DFT results

r²SCAN run on LaGaN2 in I-42d finished: formation energy = -0.96 eV per atom
r²SCAN run on CaSc2Si2 in I4/mmm, no. 139 finished: formation energy = -0.55 eV per atom
r²SCAN run on TlBI4 in I-42m, no. 121 finished: formation energy = -0.32 eV per atom
r2SCAN+D4 run on niobium ditelluride in P-3m1, no. 164 finished: formation energy = -0.55 eV per atom
r²SCAN run on LiGaO2 in I41/amd finished: formation energy = -2.16 eV per atom
r2SCAN+U run on Cs3FeF5 in P4/mmm, no. 123 finished: formation energy = -2.83 eV per atom
r2SCAN+rVV10 run on Ba2As in P-3m1, no. 164 finished: formation energy = -1.07 eV per atom
r2SCAN+U run on RbPdCrF6 in P42/mmc, no. 131 finished: formation energy = -2.51 eV per atom